| compound | case | functional | remark | result |
|---|---|---|---|---|
| Si-Si cleavage reaction between F⁻(aq) and the SiHF2-SiH3 cluster model of silicon | 1 M etchant, 3 more waters treated explicitly, associative channel | ωB97M-V/C-PCM//B3LYP-D4 | this method missed its lab check | relative free energy ΔG of the bond-cleaved intermediate Int3 bearing a new group on the centre at 25 °C (separated reactants taken as zero) 20.7 kJ mol⁻¹; product-complex free energy at 25 °C, referenced to the free reactants -140.6 kJ mol⁻¹ |
| aqueous cleavage of the Si-N bond of Si(NHSiH3)3-NH2 (a cluster model of silicon nitride) by HO2⁻ (keeping its O-O bond) | 1 M etchant, 3 more waters treated explicitly, associative channel | ωB97M-V/SMD//B3LYP-D4 | this method missed its lab check | Gibbs free energy of the third intermediate (adduct) relative to the separated reactants at 25 °C 27.0 kJ mol⁻¹; free energy of the Si–N bond-breaking transition state TS4 relative to the isolated reactants at 25 °C 32.8 kJ mol⁻¹; product-complex free energy at 25 °C, referenced to the free reactants -24.2 kJ mol⁻¹ |
| breaking of the Si-N bond in a cluster model of SiCN, Si(OH)3-NHCH3, on reaction with F⁻ in the aqueous phase | 1 M etchant, 3 more waters treated explicitly, associative channel | ωB97M-V/C-PCM//B3LYP-D4 | this method missed its lab check | Gibbs free energy of the third intermediate (adduct) relative to the separated reactants at 25 °C 2.8 kJ mol⁻¹; free energy of the Si–N bond-breaking transition state TS4 relative to the isolated reactants at 25 °C 12.4 kJ mol⁻¹; product-complex free energy at 25 °C, referenced to the free reactants 4.3 kJ mol⁻¹ |
| breaking of the Si-N bond by H2PO4⁻(aq) in SiN_x modeled as the cluster SiF3-NHSiH3 | 1 M etchant, 3 more waters treated explicitly, associative channel | ωB97M-V/C-PCM//B3LYP-D4 | this method missed its lab check | Gibbs free energy of the third intermediate (adduct) relative to the separated reactants at 25 °C -58.0 kJ mol⁻¹; free energy of the Si–N bond-breaking transition state TS4 relative to the isolated reactants at 25 °C -21.0 kJ mol⁻¹; product-complex free energy at 25 °C, referenced to the free reactants -52.1 kJ mol⁻¹ |
| aqueous-phase Si-O bond scission by HF in the SiGe oxide model cluster SiF3-OGe(OH)3 | 1 M etchant, 3 more waters treated explicitly, associative channel | r2SCAN-D4/SMD//B3LYP-D4 | this method missed its lab check | Gibbs free energy of the third intermediate (adduct) relative to the separated reactants at 25 °C -4.0 kJ mol⁻¹; free energy of the adduct INT4 relative to the isolated reactants at 25 °C 10.3 kJ mol⁻¹; free energy of TS5 (Si-O bond breaking) at 25 °C with respect to the separated reactants 13.9 kJ mol⁻¹; product-complex free energy at 25 °C, referenced to the free reactants -4.9 kJ mol⁻¹ |
| the aqueous cleavage of the Si-N bond of Si(NH2)3-NHSiH3 (a cluster model of silicon nitride) by HF with H3O⁺ | 3 further explicit waters, etchant at 1 mol/L, its parts already together, associative path | LC-ωPBE-D3(BJ)/SMD//B3LYP-D4 | this method missed its lab check | Gibbs free energy of the third intermediate (adduct) relative to the separated reactants at 25 °C -161.9 kJ mol⁻¹; free energy of the adduct INT4 relative to the isolated reactants at 25 °C -118.9 kJ mol⁻¹; ΔG (separated reactants → TS5, H transfer, T = 25 °C) -114.3 kJ mol⁻¹; ΔG of the fifth intermediate (adduct) vs. separated reactants at 25 °C -122.9 kJ mol⁻¹; free energy of the sixth transition state (Si-N bond breaking) relative to the isolated reactants at 25 °C -101.3 kJ mol⁻¹; product-complex free energy at 25 °C, referenced to the free reactants -197.7 kJ mol⁻¹ |
| splitting of the silicon–oxygen bond in Si(OH)F2-OH by an F⁻ ion in water | 1 M etchant, 3 more waters treated explicitly, associative channel | r2SCAN-D4/SMD//B3LYP-D4 | this method missed its lab check | Gibbs free energy of the third intermediate (adduct) relative to the separated reactants at 25 °C 19.3 kJ mol⁻¹; free energy of the Si–O bond-breaking transition state TS4 relative to the isolated reactants at 25 °C 22.9 kJ mol⁻¹ |
| aqueous cleavage of the Hf-O bond of Hf(OH)3-OZr(OH)3 (a cluster model of doped or mixed HfO2) by H2O2 (keeping its O-O bond) | microsolvated by 3 extra waters, 1 mol/L etchant, metal binds the entering ligand first | LC-ωPBE-D3(BJ)/SMD//B3LYP-D4 | this method missed its lab check; includes the metal's uptake of water; the metal may hold too few waters; forms with a further bridge, which can be much lower, were left out | ΔG of INT3 vs. separated reactants (bond intact, new ligand other than H2O on the metal, 25 °C) -84.0 kJ mol⁻¹; Gibbs energy ΔG of the 2-fold H-transfer transition state TS4 referenced to the separate reactants at 25 °C -39.4 kJ mol⁻¹; Gibbs energy of the fourth intermediate relative to the separated reactants (with the bond whole and a new group other than water on the metal, 25 °C) -36.6 kJ/mol; free energy of TS5 (Hf-O bond breaking) at 25 °C with respect to the separated reactants -27.9 kJ mol⁻¹; product-complex free energy at 25 °C, referenced to the free reactants -53.5 kJ mol⁻¹ |
| water attack on the SiN_x model cluster Si(NH2)2F-NHSiH3 in the aqueous phase with rupture of the Si–N bond | associative route in pure H₂O, 3 explicit waters in addition to the reactants | ωB97M-V/C-PCM//B3LYP-D4 | this method missed its lab check | Gibbs free energy of the third intermediate (adduct) relative to the separated reactants at 25 °C 33.1 kJ mol⁻¹; free energy of the adduct INT4 relative to the isolated reactants at 25 °C 14.6 kJ mol⁻¹; product-complex free energy at 25 °C, referenced to the free reactants -49.4 kJ mol⁻¹ |
| H3PO4-mediated aqueous-phase hydrolysis of the Si–N linkage in Si(OH)-NH at one vertex of a cage-like silicon nitride cluster, Si4(NH)6, carrying H at its other vertices | 1 M etchant, 3 more waters treated explicitly, associative channel | LC-ωPBE-D3(BJ)/SMD//B3LYP-D4 | this method missed its lab check | Gibbs free energy of the third intermediate (adduct) relative to the separated reactants at 25 °C -25.0 kJ mol⁻¹; Gibbs energy ΔG of the 2-fold H-transfer transition state TS4 referenced to the separate reactants at 25 °C -26.7 kJ mol⁻¹; free energy of the adduct INT4 relative to the isolated reactants at 25 °C -36.2 kJ mol⁻¹; ΔG of the fifth intermediate (adduct) vs. separated reactants at 25 °C -25.0 kJ mol⁻¹; product-complex free energy at 25 °C, referenced to the free reactants -115.9 kJ mol⁻¹ |
| breaking of the Si-N bond by NH2O⁻(aq) in SiN_x modeled as the cluster SiF3-NHSiH3 | 1 M etchant, 3 more waters treated explicitly, associative channel | PBE0-D3(BJ)/SMD//B3LYP-D4 | this method missed its lab check | Gibbs free energy of the third intermediate (adduct) relative to the separated reactants at 25 °C -20.6 kJ mol⁻¹; free energy of the adduct INT4 relative to the isolated reactants at 25 °C -43.3 kJ mol⁻¹; ΔG of the fifth intermediate (adduct) vs. separated reactants at 25 °C -68.8 kJ mol⁻¹; product-complex free energy at 25 °C, referenced to the free reactants -79.7 kJ mol⁻¹ |
| aqueous cleavage of the Si-N bond of Si(NH2)3-N(SiH3)2 (a cluster model of silicon nitride) by NH2OH (by its O) | 1 M etchant, 3 more waters treated explicitly, associative channel | ωB97M-V/SMD//B3LYP-D4 | this method missed its lab check | Gibbs free energy of the third intermediate (adduct) relative to the separated reactants at 25 °C -2.5 kJ mol⁻¹; free energy of the Si–N bond-breaking transition state TS4 relative to the isolated reactants at 25 °C 63.6 kJ mol⁻¹; product-complex free energy at 25 °C, referenced to the free reactants -25.1 kJ mol⁻¹ |
| the aqueous cleavage of the Si-Ge bond of SiF3-GeH3 (a cluster model of SiGe) by HF2⁻ | 3 further explicit waters, etchant at 1 mol/L, associative path | LC-ωPBE-D3(BJ)/SMD//B3LYP-D4 | this method missed its lab check | relative free energy ΔG of the bond-cleaved intermediate Int3 bearing a new group on the centre at 25 °C (separated reactants taken as zero) 19.8 kJ mol⁻¹; Gibbs energy ΔG of the 2-fold H-transfer transition state TS4 referenced to the separate reactants at 25 °C 24.6 kJ mol⁻¹ |
| the aqueous cleavage of the Ta-O bond of TaO(OH)2-OTaO(OH)2 (a cluster model of Ta2O5) by HF2⁻ | 3 further explicit waters, etchant at 1 mol/L, a path on which the metal first binds the new group | ωB97M-V/C-PCM//B3LYP-D4 | this method missed its lab check; includes the metal's uptake of water; the metal may hold too few waters; forms with a further bridge, which can be much lower, were left out | ΔG of INT3 vs. separated reactants (bond intact, new ligand other than H2O on the metal, 25 °C) -188.4 kJ mol⁻¹; product-complex free energy at 25 °C, referenced to the free reactants -149.2 kJ mol⁻¹ |
| aqueous cleavage of the Si-O bond of SiF3-OB(OH)3⁻ (a cluster model of borosilicate glass) by acid hydrolysis with H3O⁺ | 1 M etchant, 3 more waters treated explicitly, associative channel | ωB97M-V/C-PCM//B3LYP-D4 | this method missed its lab check | Gibbs free energy of the third intermediate (adduct) relative to the separated reactants at 25 °C -14.1 kJ mol⁻¹; free energy of the Si–O bond-breaking transition state TS4 relative to the isolated reactants at 25 °C 0.2 kJ mol⁻¹; product-complex free energy at 25 °C, referenced to the free reactants -7.8 kJ mol⁻¹ |
| aqueous cleavage of the Si-N bond of Si(NH2)2F-NHSiH3 (a cluster model of silicon nitride) by water (helped by NH4⁺) | 1 M etchant, 3 more waters treated explicitly, associative channel | r2SCAN-D4/SMD//B3LYP-D4 | this method missed its lab check | Gibbs free energy of the third intermediate (adduct) relative to the separated reactants at 25 °C -31.1 kJ mol⁻¹; ΔG(TS4) vs. separated reactants (H transfer, 25 °C) -26.1 kJ mol⁻¹; free energy of the adduct INT4 relative to the isolated reactants at 25 °C -33.4 kJ mol⁻¹; Gibbs energy of the fifth transition state relative to the separated reactants (Si-O forms and H transfer, 25 °C) -5.2 kJ/mol; ΔG of the fifth intermediate (adduct) vs. separated reactants at 25 °C -45.4 kJ mol⁻¹; Gibbs energy of the sixth transition state relative to the separated reactants (2 H transfers, 25 °C) -32.1 kJ/mol |
| Si nitride Si-N scission by NH3 (Si(NHSiH3)2F-NHSiH3 cluster, aqueous phase) | 1 M etchant, 3 more waters treated explicitly, associative channel | ωB97M-V/SMD//B3LYP-D4 | this method missed its lab check | Gibbs free energy of the third intermediate (adduct) relative to the separated reactants at 25 °C 52.1 kJ mol⁻¹; free energy of the Si–N bond-breaking transition state TS4 relative to the isolated reactants at 25 °C 63.9 kJ mol⁻¹; product-complex free energy at 25 °C, referenced to the free reactants 1.7 kJ mol⁻¹ |
| the aqueous cleavage of the Si-O bond of SiF3-OB(OH)3⁻ (a cluster model of borosilicate glass) by HF | 3 further explicit waters, etchant at 1 mol/L, associative path | ωB97M-V/SMD//B3LYP-D4 | this method missed its lab check | Gibbs free energy of the third intermediate (adduct) relative to the separated reactants at 25 °C -22.8 kJ mol⁻¹; free energy of the adduct INT4 relative to the isolated reactants at 25 °C -18.1 kJ mol⁻¹; free energy of TS5 (Si-O bond breaking) at 25 °C with respect to the separated reactants 0.5 kJ mol⁻¹; product-complex free energy at 25 °C, referenced to the free reactants -16.5 kJ mol⁻¹ |
| rupture of the Si–N linkage of Si(NH2)2F–NHSiH3 (a molecular model of silicon nitride) on reaction with the F⁻ ion in water | 1 M etchant, 6 more waters treated explicitly, associative channel | ωB97M-V/SMD//B3LYP-D4 | this method missed its lab check | Gibbs free energy of the third intermediate (adduct) relative to the separated reactants at 25 °C -27.6 kJ mol⁻¹; Gibbs energy ΔG of the 2-fold H-transfer transition state TS4 referenced to the separate reactants at 25 °C 32.7 kJ mol⁻¹; free energy of the adduct INT4 relative to the isolated reactants at 25 °C -2.7 kJ mol⁻¹; Gibbs energy of the fifth transition state relative to the separated reactants (Si-F forms and H transfer, 25 °C) 35.2 kJ/mol; ΔG of the fifth intermediate (adduct) vs. separated reactants at 25 °C -5.9 kJ mol⁻¹; free energy of the sixth intermediate, an adduct, with respect to the isolated reactants at 25 °C -0.8 kJ mol⁻¹ |
| water attack on the SiN_x model cluster Si(NH2)F2-N(SiH3)2 in the aqueous phase with rupture of the Si–N bond | associative route in pure H₂O, 3 explicit waters in addition to the reactants | PBE0-D3(BJ)/SMD//B3LYP-D4 | this method missed its lab check | Gibbs free energy of the third intermediate (adduct) relative to the separated reactants at 25 °C -3.1 kJ mol⁻¹; Gibbs energy ΔG of the 3-fold H-transfer transition state TS4 referenced to the separate reactants at 25 °C 27.7 kJ mol⁻¹; free energy of the adduct INT4 relative to the isolated reactants at 25 °C -17.2 kJ mol⁻¹; free energy of TS5 (Si-N bond breaking) at 25 °C with respect to the separated reactants -9.8 kJ mol⁻¹; product-complex free energy at 25 °C, referenced to the free reactants -57.9 kJ mol⁻¹ |
| the aqueous cleavage of the Si-N bond of Si(NHSiH3)2(OH)-NHSiH3 (a cluster model of silicon nitride) by water (helped by H2SO4) | 3 further explicit waters, etchant at 1 mol/L, its parts already together, associative path | ωB97M-V/SMD//B3LYP-D4 | this method missed its lab check | Gibbs free energy of the third intermediate (adduct) relative to the separated reactants at 25 °C 1.0 kJ mol⁻¹; free energy of the Si–N bond-breaking transition state TS4 relative to the isolated reactants at 25 °C 11.6 kJ mol⁻¹; product-complex free energy at 25 °C, referenced to the free reactants -38.6 kJ mol⁻¹ |
| the aqueous cleavage of the Si-O bond of Si(CH(CH3)2)(OH)2-OSiH3 (a cluster model of a low-k film or a silane's monolayer) by HF with H3O⁺ | 3 further explicit waters, etchant at 1 mol/L, its parts already together, associative path | PBE0-D3(BJ)/SMD//B3LYP-D4 | this method missed its lab check | Gibbs free energy of the third intermediate (adduct) relative to the separated reactants at 25 °C 50.8 kJ mol⁻¹; product-complex free energy at 25 °C, referenced to the free reactants 8.8 kJ mol⁻¹ |
| aqueous cleavage of the In-O bond of In(OH)2(H2O)-OZn(OH)(H2O)2 (a cluster model of an oxide of In, Ga, Zn or Sn, such as IGZO or ITO) by HF2⁻ | microsolvated by 3 extra waters, 1 mol/L etchant, metal binds the entering ligand first | PBE0-D3(BJ)/SMD//B3LYP-D4 | this method missed its lab check; includes the metal's uptake of water; the metal may hold too few waters; forms with a further bridge, which can be much lower, were left out | ΔG of INT3 vs. separated reactants (bond intact, new ligand other than H2O on the metal, 25 °C) -15.1 kJ mol⁻¹; free energy of the In–O bond-breaking transition state TS4 relative to the isolated reactants at 25 °C -11.8 kJ mol⁻¹; product-complex free energy at 25 °C, referenced to the free reactants -20.9 kJ mol⁻¹ |
| hydrolytic cleavage of the silicon–nitrogen bond of the SiCN model compound Si(CH3)(NH2)2-NHSiH3 facilitated by aqueous H3PO4 | 1 M etchant, 3 more waters treated explicitly, associative channel | ωB97M-V/SMD//B3LYP-D4 | this method missed its lab check | Gibbs free energy of the third intermediate (adduct) relative to the separated reactants at 25 °C -21.6 kJ mol⁻¹; free energy of the Si–N bond-breaking transition state TS4 relative to the isolated reactants at 25 °C -8.0 kJ mol⁻¹; product-complex free energy at 25 °C, referenced to the free reactants -80.8 kJ mol⁻¹ |